First-principles data

Task: estimate the harmonic transition-state theory on RPBE//rev-vdW-DF2 result for AlH3Br* dissociation to AlH2Br* + H* at the (110) surface of tungsten.
Answer: log10 of the forward rate constant in s⁻¹ at 200 °C 12.9, log10 of the forward rate constant in s⁻¹ at 300 °C 12.9, log10 of the forward rate constant in s⁻¹ at 400 °C 12.9 and common logarithm of the rate constant of the back reaction in s⁻¹ per site, at 300 °C and unit coverages 10.4

Task: estimate the HSE06-D3(BJ)//r2SCAN+rVV10 result for a full inhibitor layer of pentanenitrile (bound by BuCN + H* → C5H10N*) on non-crystalline HfO2 with 6.7 surface OH groups per square nanometer (1.19 nm² cell, 3.3 molecules per nm²) (remark: r2SCAN+rVV10 missed its lab check on layers' densities and losses; one patch of a glass that a learned potential made; this layer may not form).
Answer: mean energy of reaction per molecule -1.48 eV and adsorption reaction energy of the weakest-bound molecule in the layer (negative = exothermic) -1.45 eV